{"compound": "ζ-Nb2O5", "system": "point defect Cl_i", "method": "r²SCAN", "Bader charge of the Cl atom (defect charge +5) [e]": 1.93, "Bader charge of the Cl atom (defect charge +1) [e]": 0.24, "Bader charge of the Cl atom (defect charge -1) [e]": -0.55}
{"compound": "Ta3N5", "space_group": "Cmcm", "system": "Cl on N's site, on the 8f site with 3 Ta neighbours at a mean 2.01 Å", "method": "r²SCAN", "Bader charge of the Cl atom (defect charge +2) [e]": -0.67}
{"compound": "beta-MoSi2", "space_group": "P6222", "system": "interstitial Cl", "method": "r²SCAN", "remark": "may be far off, from a poor partition", "Bader charge of the Cl atom (defect charge +1) [e]": -1.28, "Bader charge of the Cl atom (defect charge -1) [e]": -1.21}
{"compound": "MgO", "space_group": "Fm-3m", "system": "interstitial Cl", "method": "r²SCAN", "Bader charge of the Cl atom (defect charge -1) [e]": -0.96}
{"compound": "hexagonal La2O3", "space_group": "P-3m1", "system": "interstitial Cl", "method": "r²SCAN", "remark": "the guest may have taken a host atom's site; this charge state isn't settled", "Bader charge of the Cl atom (defect charge +2) [e]": -0.76, "Bader charge of the Cl atom (defect charge 0) [e]": -0.77}
{"compound": "Cl adatom defect in free-standing monolayer InSe", "method": "HSE", "remark": "such sites, shapes and spins missed their lab check", "Bader charge of the Cl atom (charge 0) [e]": -0.60, "net spin moment (charge -1) [μB]": 0.0, "distance from the Cl atom to its nearest neighbour, In (charge -1) [Å]": 2.39, "height of the Cl atom above the sheet's outer atomic plane (charge -1) [Å]": 2.83, "Bader charge of the Cl atom (charge -1) [e]": -0.65}
{"compound": "zircon (ZrSiO4)", "system": "point defect Cl_O", "method": "r²SCAN", "Bader charge of the Cl atom (defect charge +1) [e]": -0.75, "Bader charge of the Cl atom (defect charge -1) [e]": -0.64}
{"compound": "bixbyite In2O3", "space_group": "Ia-3", "system": "Cl on O's site", "method": "r²SCAN", "Bader charge of the Cl atom (defect charge +1) [e]": -0.64}